Calculated properties

HSE run on manganese rhenium cadmium germanide Mn2ReCdGe2 in Cccm finished: net spin moment = 1.25 μB per atom
PET-MAD-S 1.6 (machine-learned potential) run on zirconium titanium carbide ZrTi5C6 in C2/m, (010) face, 4.6 Å thick layer finished: surface energy γ = 4.00 J/m^2
HSE run on tantalum nitride TaN in I41md, (110) face, 13.3 Å thick layer finished: surface energy γ = 3.29 J/m^2
GGA-PBEsol run on yttrium indium selenide Y5InSe4 in I4/m, (110) face, 12.9 Å thick layer finished: N(E) within ~0.2 eV of EF = 0.369 states/eV per atom
MACE-MPA-0 (machine-learned potential) run on strontium rhodium arsenide SrRh2As2 in P21/c, (001) face, 8.4 Å thick layer finished: surface energy γ = 0.67 J/m^2
r²SCAN run on Hf-Ir compound Hf2Ir in Fd-3m, Sc(Hf) center (6-fold site), substitution level 1/16 finished: N(E) within ~0.4 eV of EF = 0.814 states/eV per atom
r2SCAN+D3(BJ) run on GeSbTe3 in R-3, 2D form, layer count 1 finished: ionization potential (IP) = 5.06 eV
vdW-DF-cx run on scandium palladium arsenide Sc5Pd2As in Fmmm finished: N(E) within ~0.4 eV of EF = 0.970 states/eV per atom
GGA-PBEsol run on lithium thallium bismuth chloride Li2TlBiCl6 in R-3, Mg(Li) center, substitution level 1/6 finished: M_tot per cell = 1 μ_B, largest single-site spin moment (m_max) = 0.381 μ_B
HSE run on europium carbide EuC2 in I4/mmm, (100) face, 3.8 Å thick layer (remark: doubtful) finished: electron affinity = 3.56 eV
r²SCAN run on PdAgSn4 in P4/mmm, (101) surface, 11.4 Å film finished: surface energy γ = 0.51 J/m^2
GGA-PBEsol run on TiSbTe in Immm finished: formation energy from the elements = -0.59 eV atom⁻¹
r²SCAN run on tungsten molybdenum chromium nitride WMo2CrN4 in P-6m2, (11-20) face, 4.2 Å thick layer finished: N(E) within ~0.2 eV of EF = 0.452 states/eV per atom
r²SCAN run on Mo-Ru compound MoRu6 in C2/m, (100) face, 8.4 Å thick layer finished: surface energy γ = 3.12 J/m^2
PET-OMat-S (machine-learned potential) run on Ga3P2As in P3m1, Si(Ga) center (site 4 of 6), substitution level 1/18 finished: energy of substitution = 1.01 eV
r²SCAN run on Sc-Rh-Cu compound Sc3RhCu2 in P-3m1, (10-10) face, 11.8 Å thick layer finished: N(E) within ~0.2 eV of EF = 0.693 states/eV per atom
HLE16 run on Ag3P11 in Cm, Pb substituting for P (site 5 of 7), 1 in 22 finished: calculated largest spacing between adjacent energy levels near the Fermi level = 1.031 eV, calculated HOMO-LUMO gap = 0.000 eV
HSEsol run on V2IrTe6 in C2/m, (100) surface, 9.6 Å film finished: N(E) within ~0.2 eV of EF = 0.323 states/eV per atom, degree of spin polarisation around EF = -78.55 %, largest single-site spin moment (m_max) = 2.479 μ_B
HSE run on BaPbCa2SbBiS in I4mm finished: average volume per atom = 34.3 Å³ per atom
r²SCAN run on Ge5Si4C in Imm2, Al substituting for Si (site 1 of 4), 1 in 20 finished: N(E) within ~0.4 eV of EF = 0.091 states/eV per atom
r²SCAN run on Ag2YLaCa2Te6 in C2/m finished: formation energy from the elements = -1.38 eV atom⁻¹
r²SCAN run on ordered Hf0.5Ti1.5CN in P4mm, (110) face, 10.9 Å thick layer finished: surface energy γ = 1.41 J/m^2
OFR2 run on Hf-Ir-Pd compound Hf2IrPd in Cmcm (remark: doubtful: it includes the strain energy of another functional's geometry) finished: formation energy from the elements = -0.86 eV atom⁻¹
SG4 run on ordered Sc0.6In0.2Ga0.2N in R3m, Sn(In) center, substitution level 1/4 (remark: doubtful: it includes the strain energy of another functional's geometry) finished: energy of substitution = -0.08 eV